Simulation summary

crystal  space group  case  method  result
NaHSeO$_{4}$  No. 14  -  DFT-r2SCAN  calculated least direct gap 4.55 eV
LiPtIn$_{2}$(111)  No. 225  -  DFT-r2SCAN  work function 3.50 eV
Sr$_{3}$ThN$_{3}$  No. 221  -  DFT-r2SCAN  net magnetic moment 0.12 μB/atom
Hf3Al  Pm-3m  (110) surface, another cut  DFT-PBE  surface energy 1.99 J/m2